Simulation summary

r²SCAN run on wurtzite gallium nitride [P63mc], Al_i, in the lowest-lying minimum on its diffusion path (remark: a rival form or path lies close; not checked against measurements) finished: lowest principal value of the elastic dipole tensor for q = +1, EF = E_VBM (positive = expansive) = 11.9 eV, intermediate principal value of the force dipole tensor (elastic dipole, positive for dilation of the crystal) in the +1 charge state, EF at the valence band top = 18.7 eV, elastic dipole tensor, max. principal value (q = +1, EF at VBM, > 0 for expansion) = 35.2 eV
HSE06 ΔSCF on r²SCAN geometries run on amorphous In-Ga-Zn-O (In:Ga:Zn = 4:2:3), Ga atom (neighbours O at 1.84, 1.86 and 1.88 Å; H at 1.72 and 1.91 Å; nearest metal In at 3.02 Å; 1.72 Å from the defect) at an O vacancy holding two H (charge 0; as two H on metals; the missing O was bonded to 2 In and 2 Ga; nearest metals Ga at 1.7 Å, Ga at 2.2 Å, In at 2.4 Å, In at 2.4 Å and Zn at 3.6 Å) (remark: not checked against measurements; a learned potential made the glass) finished: Ga 2p core-level binding energy shift relative to the Ga average in the defect-free film = 0.21 eV
TASK run on O dangling bond backed by a single Al near the interface of amorphous Al2O3 deposited on monolayer WSe2, at a depth of 1.0 Å in amorphous Al2O3 from interface 2 (remark: one site in one model; one charge is only metastable; a nearby site is lower; a lower state of another sort isn't counted; the defect moves or rebonds away from this site; the same calculation in HSE06 missed its lab check) finished: (0/-1) charge transition level above the VBM of monolayer WSe2 = -0.83 eV
r²SCAN run on amorphous InGaZnO4 of low density (4.75 g/cm³), Ga atom (bonded to 5 O; 3.87 Å from the defect) at interstitial H (charge +1; as a hydroxyl; nearest metals Zn at 2.5 Å, In at 2.6 Å, Zn at 2.6 Å, In at 2.8 Å and In at 3.0 Å) (remark: such values missed their lab check; a learned potential made the glass) finished: ⁷¹Ga quadrupole coupling C_Q (eQV_zz/h) = 6.9 MHz, ηQ = 0.75
transition-state theory with Eckart tunneling on r²SCAN-D4//ωB97X-D3(BJ) run on gas-phase protolysis Rh(C2H4)2Cp + HCOOH → Rh(C2H4)2(HCOO) + CpH (remark: the same calculation in ωB97M-V missed its lab check on rates; part of the path wasn't followed, so the barrier may be higher) finished: log₁₀ of the second-order rate constant (cm³ molecule⁻¹ s⁻¹) in the infinite-pressure limit at 100 °C = -26.5, log₁₀ of the second-order rate constant (cm³ molecule⁻¹ s⁻¹) in the infinite-pressure limit at 200 °C = -24.1, log₁₀ of the second-order rate constant (cm³ molecule⁻¹ s⁻¹) in the infinite-pressure limit at 300 °C = -22.6, log₁₀ of the second-order rate constant (cm³ molecule⁻¹ s⁻¹) in the infinite-pressure limit at 400 °C = -21.4
PBEsol run on Ce-doped t-Hf0.5Zr0.5O2 (P42/nmc, 25% Ce on cation sites), zero pressure, one Hf12Zr12Ce8O64 SQS (remark: not checked against measurements) finished: average high-frequency dielectric constant ε∞ = 6.05
HSE06 on r²SCAN geometries run on gallium zinc oxide (amorphous, 1 Ga per 5 Zn), O atom (bonded to 1 Ga and 3 Zn; 3.22 Å from the defect) at an O vacancy (charge 0; the missing O was bonded to 4 Zn; nearest metals Zn at 1.5 Å, Zn at 1.7 Å, Zn at 2.0 Å, Zn at 2.1 Å and Zn at 2.8 Å) (remark: such values missed their lab check; a learned potential made the glass) finished: C_Q(¹⁷O) = -1.76 MHz
rev-vdW-DF2 run on a bilayer of α-In2Se3-type Ga2S3 (fourfold side down) midway between AbBcA BcCaB and AbBcA CaAbC stacking, sites lettered from the bottom, anions in capitals (remark: not checked against measurements; sensitive to the choice of valence shells) finished: energy relative to AbBcA BcCaB stacking = 17.55 meV per unit cell, vertical separation between the closest atomic planes of neighboring layers = 3.218 Å
DD-r²SCAN run on diamond cubic silicon, N_Si–Sn_Si center, most stable configuration of each charge state finished: relaxation volume at charge +1, Fermi level at the top of the valence band = -13.2 Å3, trace of the relaxation volume tensor for q = +1, EF at the CBM = -16.0 Å3, gradient of formation energy against tensile biaxial strain, (001) plane, charge +1, p-type limit (EF at VBM) = 104 meV/%, strain sensitivity of the defect formation energy under [110] uniaxial tensile stress, signed minimum over orientations (q = +1, Fermi level at VBM) = 40 meV/%, max ∂E_form/∂ε for [110] uniaxial stress, tension positive, maximum taken over orientations, charge state q = +1, εF = VBM = 57 meV/%
rev-vdW-DF2 run on CH3CC on the Al/Ir-terminated (110) surface of IrAl finished: net atoms-in-molecules (AIM) charge of the adsorbate = -1.05 e, ΔΦ upon adsorption (1 adsorbate per 1.02 nm²) = -0.50 eV, highest harmonic wavenumber of the adsorbate = 3018 cm^-1
r²SCAN+rVV10//rev-vdW-DF2 run on adsorbed CH3O on the Si-terminated (112) surface of tetragonal MoSi2, simulation cell of 1.24 nm² in the surface plane (remark: not checked against measurements; the surface itself rearranges) finished: mean formation energy per adsorbate at 6.5 per nm², referenced to CH4(g), H2O(g) and H2(g) = -0.09 eV, mean formation energy per adsorbate at 7.3 per nm², referenced to CH4(g), H2O(g) and H2(g) = -0.04 eV, mean formation energy per adsorbate at 9.7 per nm², referenced to CH4(g), H2O(g) and H2(g) = 0.19 eV
optB88-vdW//rev-vdW-DF2 run on reaction AlH(Me-amd)* → Al(Me-amd)* + H* on Ir(111), Me-amd: N,N'-dimethylacetamidinate (remark: the same calculation in rev-vdW-DF2 missed its lab check; a bond is so stretched that an adsorbate may be little more than its pieces) finished: Ea from the adsorbed reactant = 0.22 eV
scalar-relativistic PBE0 run on isolated Ne⁰–Pt⁰ atom pair, zero of energy at infinitely separated atoms, lowest electronic state obtained (remark: not checked against measurements; lacks spin-orbit coupling, which matters here) finished: E_int at R = 1.5 Å = 7.543 eV, E_int at R = 1.6 Å = 4.752 eV, E_int at R = 1.8 Å = 2.129 eV, E_int at R = 2 Å = 1.143 eV, E_int at R = 2.2 Å = 0.524 eV, E_int at R = 2.4 Å = 0.248 eV
r²SCAN-D4//ωB97X-D3(BJ) run on the gas-phase abstraction Ni(dmap)2 + OH → Ni(CH3N(CH3)CH2CH(CH2)O)(dmap) + H2O, dmap: 1-dimethylamino-2-propoxide (remark: the same calculation in ωB97M-V missed its lab check on activation energies) finished: enthalpy of the doublet transition state relative to the separated reactants at 298 K = -48.0 kJ/mol
ωB97M-V/C-PCM//B3LYP-D4 run on the aqueous cleavage of the Si-C bond of Si(OH)3-CH2SiH3 (a cluster model of SiC or SiCO) by acid hydrolysis with H3O⁺, 4 further explicit waters, etchant at 1 mol/L, direct path with no adduct (remark: this method missed its lab check; the change with temperature is unreliable; probably too high, as the hydronium must stay beside the bond) finished: log10 of the Eyring rate constant per bond (s⁻¹) at 80 °C and 1 M etchant = -12.0, log10 of the Eyring rate constant per bond (s⁻¹) at 160 °C and 1 M etchant = -9.3
r²SCAN+rVV10//rev-vdW-DF2 run on P2* → 2 P* on Si-terminated IrSi(011) (b < a < c setting) (remark: the same calculation in rev-vdW-DF2 missed its lab check) finished: Ea from the adsorbed reactant = 0.79 eV
r²SCAN-D4//PBE0-D3(BJ) run on the gas-phase reaction cymene → cyclo[C(CH3)CHCHC(CHCH3)CHCH] + CH3, cymene: p-cymene finished: ΔH_298K of reaction = 276.8 kJ/mol
r²SCAN run on HfO2:Lu (Pca2₁, 6.25% cation-site substitution, 1.56% of O sites vacant for charge balance), zero pressure, one Hf30Lu2O63 SQS finished: mean static dielectric constant at fixed strain = 21.4, ε11^S (static, a = long axis) = 19.0, ε22^S (static) = 22.9, static dielectric constant along the polar c axis at fixed strain = 22.3
B2GP-PLYP-D3(BJ)//ωB97X-D3(BJ) run on gas-phase dissociative ionization e⁻ + AsEt3 → AsEt2⁺ + C2H5 + 2 e⁻ (remark: not checked against measurements) finished: 0 K thermochemical limit for the reaction = 10.02 eV
transition-state theory on rev-vdW-DF2//r²SCAN+rVV10 run on methylated amorphous SiO2 (a model of SiOCH), with 2.8 Si-CH3 and 1.4 OH per nm², RuO4 adsorbed on a full inhibitor layer of pivalic acid (bound by tBuCOOH + OH* → C5H9O2* + H2O; 0.7 per nm²), 1.45 nm² cell, gas at 10 Pa (remark: not checked against measurements; one patch of a glass that a learned potential made; the slab may have a lower form; with estimated vibrations) finished: log10 θ_mol,eq (fractional, non-reactive) at 250 °C = -7.8
r²SCAN+rVV10 run on a free-standing (0001) film of 4 cation layers cut from hexagonal (P-3m1) La2O3, indexed on a 3.9 × 3.9 × 6.1 Å cell, 2×2 cell, with 7 H2O taken up on each face per 53 Å² cell (remark: not checked against measurements; the film left that phase as it relaxed, and what it became depends on the search; the phase may yet survive in DFT) finished: average bond length in cation layer 1 from the surface (averaged over both surfaces) = 2.505 Å, average bond length in cation layer 2 from the surface (averaged over both surfaces) = 2.454 Å
r²SCAN-D4/SMD//B3LYP-D4 run on the aqueous oxidation of the Si-Si bond of SiH2(OH)-SiH2OH (a cluster model of silicon) by peracetic acid, 3 further explicit waters, etchant at 1 mol/L, multistep oxidation (remark: this method missed its lab check; the change with temperature is unreliable) finished: log10 of the Eyring rate constant per bond (s⁻¹) at 80 °C and 1 M etchant = 4.2
a collision-limit estimate on CCSD(T)//PBE0-D3(BJ) with Lindemann falloff run on gas-phase reaction Cu(P(CH3)3)Cp → Cu(P(CH3)3) + Cp (remark: not checked against measurements) finished: log10 of the upper-bound first-order rate constant (s⁻¹) at 300 °C under 100 Pa of N2 = -16.0
HSE06 on r²SCAN geometries run on indium zinc oxide (amorphous, 1 In per 5 Zn), O atom (neighbours Zn at 1.99 Å (which has 4 O), In at 2.05 Å (5 O), In at 2.12 Å (5 O); 3.88 Å from the defect) at an O vacancy holding two H (charge 0; as two H on metals; the missing O was bonded to 1 In and 3 Zn; nearest metals Zn at 2.0 Å, Zn at 2.1 Å, In at 2.4 Å, Zn at 2.6 Å and Zn at 2.6 Å) (remark: such values missed their lab check; a learned potential made the glass; the sign means little, as η is near 1) finished: C_Q(¹⁷O) = -4.83 MHz, ηQ = 0.95